Computed values

crystal & symmetry & functional & V/N [A^3/atom] \\
\hline
PbZnSe2 & I-42d & SCAN+rVV10 & 26.2 \\
La6N4SeS & C2/m & HSE06 & 20.9 \\